First-principles data

| Formula | Space group | System | Functional | Remark | Result |
|---|---|---|---|---|---|
| monoclinic ordered Hf0.5Zr0.5O2 | No. 4 | - | HSE06@PBE | - | computed min. direct gap 5.776 eV |
| SnSi2 | Cm | - | HSE03 | - | computed energy band gap 0.66 eV |
| tetragonal Al3 As2 P1 | No. 119 | (100) facet, 4.0 Å thick | r²SCAN | doubtful: it includes the strain energy of another functional's geometry | specific surface energy 0.73 J/m2 |
| wurtzite InN | No. 186 | Pb replacing In (Pb_In), sublattice concentration 1/18 | DFT-LDA | doubtful: it includes the strain energy of another functional's geometry | substitution energy E_sub 1.90 eV |
| orthorhombic C2 Ru1 | No. 59 | (100) facet, 3.8 Å thick | r²SCAN | - | E_vac − EF 4.77 eV |
| monoclinic Ge1 N4 Si2 | No. 11 | (010) facet, 5.9 Å thick | GGA-PBEsol | - | E_vac − E_VBM 6.23 eV |
| rhombohedral C2 Cd1 O6 Zn1 | No. 148 | neutral native C interstitial (C_i), 40 atoms per supercell | GGA-PBE | - | maximum atomic displacement in the host lattice 0.903 angstrom |
| PtCu4 | R-3m | (10-11) surface, 4.5 Å film | r²SCAN | doubtful: the k-mesh, or the interpolation on it, may be too coarse | D(E) averaged from about 0.2 eV below to about 0.2 eV above EF 0.376 states/eV per atom |
| trigonal Hg1 S1 Se1 Zn1 | No. 156 | (11-20) facet, 4.0 Å thick | SevenNet-l3i5 (machine-learned potential) | - | specific surface energy 0.12 J/m2 |
| rhombohedral ordered CdS0.5Se0.5 | No. 160 | - | GGA-PBE | - | computed energy band gap 0.62 eV |
| monoclinic Cd1 Mg1 O4 Zn2 | No. 10 | - | GGA-PBEsol | - | electron effective mass 0.19 m0 |
| tetragonal WSi2 | - | neutral vacant Si site (Va_Si), 27-atom supercell at -3.6% equibiaxial strain parallel to (001), W-rich growth conditions | GGA-PBEsol | - | E_form 1.35 eV |